First-principles data

compound & symmetry & case & method & result & observed \\
\hline
AgK$_4$Cl$_5$ (100) surface & I4 & 19.1 Å thick film & N12-SX & calculated minimum vertical band gap 4.554 eV & - \\
Al$_2$VTi (100) surface & I4/mmm & 5.8 Å thick film & DFT-PBEsol & electronic DOS in a window of about ±0.2 eV centered on the Fermi energy 0.798 states/eV per atom; spin polarization around the Fermi energy -34.73 %; max. atomic spin moment m$_s$ 1.125 μB & - \\
BiSc$_2$Y$_2$Te$_3$ & Cmmm & - & DFT-r2SCAN & polycrystalline transverse sound velocity 2.215 km s⁻¹; Debye temperature from elastic wave velocities 241.9 K & - \\
Cd5ZnS5Se & R3 & Te substituting for S (site 3 of 3), 1 in 10 & MN15-L & calculated largest energy gap near the Fermi level 1.360 eV; calculated gap between the highest occupied and lowest unoccupied levels 1.360 eV & - \\
AgLa$_3$Mg$_2$ & P4/mmm & zinc dopant on a silver site (Zn$_\text{Ag}$), sublattice concentration 1/4 & DFT-r2SCAN & substitution energy -0.04 eV & - \\
V$_3$B$_2$ & P4/mbm & cadmium dopant on a vanadium site (Cd$_\text{V}$) (12-fold site), sublattice concentration 1/18 & DFT-r2SCAN & electronic DOS in a window of about ±0.4 eV centered on the Fermi energy 0.396 states/eV per atom & - \\
CsCl-type MnNi & - & indium dopant on a nickel site (In$_\text{Ni}$), sublattice concentration 1/16 & DFT-PBEsol & electronic DOS in a window of about ±0.4 eV centered on the Fermi energy 0.810 states/eV per atom; spin polarization around the Fermi energy -44.95 %; max. atomic spin moment m$_s$ 3.435 μB & - \\
Ca2Ga2O5 & Ima2 & Se substituting for O (6-fold site), 1 in 20 & r2SCAN+D4 & substitution energy 5.35 eV & - \\
TaHf$_3$Se$_8$ & P-3m1 & neutral missing hafnium atom (v$_\text{Hf}$) (site 2 of 2), supercell of 36 atoms & r2SCAN+D3(BJ) & electronic DOS in a window of about ±0.4 eV centered on the Fermi energy 0.422 states/eV per atom & - \\
wurtzite BeO & P6$_3$mc & zinc dopant on a beryllium site (Zn$_\text{Be}$), sublattice concentration 1/36 & DFT-HSE06 & lattice parameter a 2.703 Å; cell parameter along the c axis 4.386 Å; ⟨d⟩ from the doped site to its 4 NNs 1.875 Å; change in cell volume per atom 1.882 % & - \\
AlAg$_4$Mg$_3$ & I4/mmm & gold dopant on a magnesium site (Au$_\text{Mg}$) (14-fold site), 3.7% Au doping & DFT-r2SCAN & lattice parameter a 4.599 Å; cell parameter along the c axis 13.15 Å; ⟨d⟩ from the doped site to its 14 NNs 3.030 Å; change in cell volume per atom -0.182 % & - \\
SnCo$_2$Mn & Fm-3m & - & r2SCAN+rVV10 & electronic DOS in a window of about ±0.4 eV centered on the Fermi energy 0.539 states/eV per atom; spin polarization around the Fermi energy 2.60 %; max. atomic spin moment m$_s$ 3.439 μB & ordered moment = 4 μB (L2_1, for Mn) \\